{"compound": "SnZnHfSc", "space_group": "P4mm", "method": "rev-vdW-DF2", "average DOS within approximately ±0.2 eV of the Fermi level [states/eV per atom]": 1.035, "average Fermi velocity [10⁵ m/s]": 2.483}
{"compound": "K4AuCl3", "space_group": "Pm-3m", "method": "N12-SX", "hole effective mass (harmonic mean over directions) [mₑ]": 3.135}